Simulation summary

With rev-vdW-DF2, we obtain for Ag4Ga4SSe7 [#6] an avg. NN distance at the Ag site (4 neighbors) of 2.615 angstrom.

With r2SCAN, we obtain for Ag2In2S3Se [#5] an avg. NN distance at the Ag site (4 neighbors) of 2.588 angstrom.

With LDA, we obtain for Ag2In2SSe3 [#5] an avg. NN distance at the Ag site (4 neighbors) of 2.550 angstrom.

Calculations on Ag4Au [#68] (with the lattice vectors of AuSn4) with r2SCAN (remark: doubtful: a control may not isolate what it is meant to, or may not be quite as described) yield an avg. NN distance at the Ag site (4 neighbors) of 2.886 angstrom.